Calculated properties

* SrMg5As4 [P-3m1]: r²SCAN elastic-constant Debye temperature TD 336.3 K
* cubic CsVF3: GGA-PBEsol elastic-constant Debye temperature TD 368.4 K
* GaAl2P2As [Imm2]: PET-OMAD-S (machine-learned potential) elastic-constant Debye temperature TD 415.6 K
* tetragonal Ge1 Si3 Ta2 [No. 99]: GGA-PBEsol elastic-constant Debye temperature TD 526.2 K
* monoclinic As1 B2 Ga2 P3 [No. 6]: SevenNet-l3i5 (machine-learned potential) elastic-constant Debye temperature TD 466.4 K
* tetragonal Al2 Hf1 V1 [No. 123]: GGA-PBEsol elastic-constant Debye temperature TD 414.8 K
* rhombohedral Be4 Cd2 S5 Se1 [No. 160]: GGA-PBEsol elastic-constant Debye temperature TD 390.6 K
* TiIn3 [I4/mmm]: HSE elastic-constant Debye temperature TD 292.7 K
* cubic Ag1 Au1 Ba1 Sr1 [No. 216]: GGA-PBEsol elastic-constant Debye temperature TD 156.4 K
* Al2B4N5As [R3]: GGA-PBEsol elastic-constant Debye temperature TD 898.2 K
* Ag2ZnHfTe4 [I-4]: GGA-PBEsol elastic-constant Debye temperature TD 134.9 K
* orthorhombic Ba1 La2 Zn2 [No. 65]: GGA-PBEsol elastic-constant Debye temperature TD 163.4 K
* MoIr5 [Cmmm]: GGA-PBEsol elastic-constant Debye temperature TD 455.6 K
* rhombohedral O1 Rb1 Tl1 [No. 160]: GGA-PBEsol elastic-constant Debye temperature TD 160.9 K
* rhombohedral Cr1 O6 Sn2 Zn1 [No. 146]: GGA-PBEsol elastic-constant Debye temperature TD 442.7 K
* HgZn4Te5 [I-4m2]: GGA-PBEsol elastic-constant Debye temperature TD 200.3 K